formula, space group, method, electron effective mass m* [m_0]
HgCdSe2, Pmn21, r²SCAN+rVV10, 0.04
monoclinic tellurium dioxide (TeO2), C2/c, r²SCAN+rVV10, 0.53